Calculated properties

α-AlF₃(01-12), five-coordinated site, reaction Al* + 3 F* + 3 Sn(acac)2(g) → Al vacancy + Al(acac)3(g) + 3 SnF(acac)(g) at a top Al atom (originally bonded to 5 F), A = 1.92 nm² per surface cell; ωB97M-V//r2SCAN+rVV10 (remark: r2SCAN+rVV10 missed its lab check on which materials etch); overall reaction energy per removed atom 3.68 eV
β-ZrF₄(100) plus one ZrF₄ formula unit, reaction Zr* + 4 F* + 2 SiCl4(g) → ZrF2Cl2(g) + 2 SiFCl3(g) at the added Zr atom (originally bonded to 6 F), A = 1.54 nm² per surface cell; ωB97M-V//r2SCAN+rVV10 (remark: r2SCAN+rVV10 missed its lab check on which materials etch); overall reaction energy per removed atom 1.44 eV